DFT results

Crystal, Case, Functional, Remark, Result
reaction iPr-amd* → CH3CH(CH2)NC(CH3)NCH(CH3)CH3* + H* on Al-terminated θ-CuAl2(001), "iPr-amd: N,N'-diisopropylacetamidinate", RPBE//rev-vdW-DF2, not checked against measurements, reaction energy (each species adsorbed separately) 0.27 eV
"a-SiOC (9 at.% C, H-free, Si42C10O64 supercell)", "reaction Si-C + NH3 → Si-NH2 + H-C of one molecule with one Si-C bond, single site chosen for low TS energy, bond length: 1.94 Å, attacked Si coordination: 3 O + 1 C, leaving C coordination: 4 Si, angles to the bond at that C: 106°, 110°, 114°", r²SCAN+rVV10, not checked against measurements; the glass is a bond-switching model, energy of the molecule beside the bond before it reacts (relative to the free gas and the empty glass) -0.75 eV
"Y-doped InGaZnO4 (R3m, 25% of Zn sites substituted, 3.1×10²¹ cm⁻³)", "ordered uncharged dopants in a crystal with separate gallium and zinc layers, r2SCAN-optimized lattice of the undoped material, spin-orbit effects ignored", r2SCAN, the same calculation in HSE06 missed its lab check, rise of the absorption edge (undoped host with as many electrons in rigid bands) 1.984 eV; optical effective mass (undoped host with as many electrons in rigid bands) 0.659 m_e; unscreened plasma energy (undoped host with as many electrons in rigid bands) 2.53 eV
interstitial H atom near the interface of a Si4O5N2 layer on Si(001), "interface 2, 0.9 Å deep in Si, 1 bonded N neighbours when charged +1, 1 bonded Si when charged -1", HSE06, one site in one model, "net spin moment (charge state +1) 0.00 μB; length of the H atom's shortest bond, to N (charge state +1) 1.046 Å; intrinsic atomic orbital (IAO) charge of the H atom (charge state +1) 0.32 e"
reaction Ir(MeCp)(cod)* + O* → Ir(cyclo[CCH2CH2CHCHCH2CH2CH])(MeCp)* + OH* on Ir(211), "cod: 1,5-cyclooctadiene", rev-vdW-DF2, -, C-H distance in the transition state (breaking bond) 1.39 Å; H-O distance in the transition state (forming bond) 1.36 Å; magnitude of the transition state's imaginary frequency (rigid slab) 1471 cm-1; net Bader charge on the adsorbate in the transition state -0.84 e; zero-point correction to the forward barrier -0.17 eV
free pair of neutral calcium and scandium atoms, "state: lowest found, energy reference: free atoms", scalar-relativistic PBE0, not checked against measurements, interaction energy (0.2 Å apart) 8118.1 eV; interaction energy (0.25 Å apart) 5182.0 eV; interaction energy (0.3 Å apart) 3410.9 eV; interaction energy (0.35 Å apart) 2337.4 eV; interaction energy (0.4 Å apart) 1651.5 eV; interaction energy (0.45 Å apart) 1198.4 eV
the reaction 1/2 [RuF5]2(g) + 5/2 CH3CH2OH(g) → Ru(s) + 5/2 CH3CHO(g) + 5 HF(g), -, ωB97M-V with measured sublimation enthalpies, this method missed its lab check, reaction enthalpy at 298 K -2.95 eV
anatase TiO2 with 1 W for Ti and 2 N for O in 8 formula units, "lowest arrangement found, stress-free, space group Cm", PBEsol, not checked against measurements, "lowest zone-center optical phonon (24-atom cell, no LO-TO splitting) 63 cm-1; highest zone-center optical phonon (24-atom cell, no LO-TO splitting) 1020 cm-1"
Si–C cleavage reaction of Si(OH)3-CH2SiH3 (a cluster modeling SiC or SiCO) with HF in water, "1 further explicit water, etchant at 1 mol/L, dissociative path", DLPNO-CCSD(T)/CBS//B3LYP-D4 plus ωB97M-V/SMD solvation, this method missed its lab check; the change with temperature is unreliable, "log10 of the Eyring rate per bond in s⁻¹ (80 °C, 1 mol/L of etchant) -14.4"
bare rutile TiO2(110), "ordered monolayer of the thiol C12H26S (R-SH → RS* + H*, R = dodecyl, H* on a surface anion), 2.61 molecules per nm², 1 per cell", r²SCAN+rVV10 on rev-vdW-DF2 geometries, this kind of calculation missed its lab check; sensitive to the slab's thickness; such changes were mostly too negative, "change in work function on coating (the step in the vacuum level, with no band bending) -0.70 eV"
"AlN (wurtzite), B content 16.7% and Gd content 16.7% of cation sites", "fully relaxed, single Al32B8Gd8N48 SQS", HSE06, -, static permittivity perpendicular to c (at fixed strain) 10.86; static permittivity along c (at fixed strain) 13.14
"loss of one H atom from adsorbed C2H5 to the surface, forming C2H4* and H*, on Si-terminated TaSi2(10-12)", -, r²SCAN+rVV10//rev-vdW-DF2, not checked against measurements, reaction energy (each species adsorbed separately) 0.25 eV
"4H-SiC(0001), with one OH on each top Si atom", "reaction O-H* + MoO2Cl2 → O-MoO2Cl* + HCl (first ligand exchange), 0.98 nm² cell", r²SCAN+rVV10, on the hexagonally stacked one of this polytype's two terraces, Bader charge of the reacting Mo atom at the transition state 2.62 e; Bader charge of the reacting Cl atom at the transition state -0.60 e
low-density amorphous InGaZnO4 (4.75 g/cm³), "O atom (neighbours Ga at 1.86 Å (which has 3 O), Zn at 1.95 Å (4 O), In at 2.16 Å (5 O); 2.8 Å from the defect) at an O vacancy holding two H (charge 0; as two H on metals; the missing O was bonded to 2 In, 1 Ga and 1 Zn; nearest metals Zn at 2.0 Å, Ga at 2.4 Å, In at 2.5 Å, In at 2.5 Å and Ga at 3.3 Å)", r2SCAN, "such values missed their lab check; a learned potential made the glass; the sign means little, as η is near 1", quadrupole coupling C_Q of ¹⁷O 2.45 MHz; field-gradient asymmetry η 1
"EtCOOH adsorbed on dried amorphous SiO2, with strained, exposed Si and 1.4 free OH per nm²", "coverage 0.69 per nm², intact", ωB97M-V//r²SCAN+rVV10, "the same calculation in r2SCAN+rVV10 missed its lab check; one small patch, and a learned potential made the glass; the surface is metastable, as it has a lower form; at best metastable, as a reacted form is lower in r2SCAN+rVV10", adsorption energy (negative if bound) -1.55 eV
Mo(CO)2(PF3)⁻ formation from gaseous Mo(CO)3(PF3) by electron-induced dipolar dissociation with loss of CO⁺, -, r²SCAN-D4//ωB97X-D3(BJ), not checked against measurements, thermochemical threshold energy at 0 K 14.08 eV